Crystal  Space group  Method  Result
SrGeMoO5  C2/c  r2SCAN+U  energy above hull (E_hull) 0.0 meV atom⁻¹; density 5.19 g cm⁻³
AgGe2TeSe2  Cmc2_1  r2SCAN+rVV10  number of 4d electrons per silver atom in filled states 9.9; occupied Ag 4d band center relative to the Fermi level -3.73 eV; number of 4s electrons per germanium atom in filled states 1.7; occupied Ge 4s band center relative to the Fermi level -7.29 eV; number of 4p electrons per germanium atom in filled states 2.2; number of 5s electrons per tellurium atom in filled states 1.8
BaCu4Si2  Cmmm  r2SCAN  reflectance dip wavelength 670 nm; dip reflectivity R_dip 47 %
MgMn4Sn6  I-42m  r2SCAN  electronic density of states at the Fermi level N(EF) 0.43 per eV per atom